Computed values

[r2SCAN meta-GGA] Y6CmO12 in R-3, No. 148: sizes of spin moments (with spin-orbit coupling, Cm) = 4.29 μB, net spin moment (with spin-orbit coupling) = 3.88 μB per formula unit